Computed values

BaCaSc2F10 (barium calcium scandium fluoride) in I4/mmm, #139 / r2SCAN / volume: 12.4 Å³/atom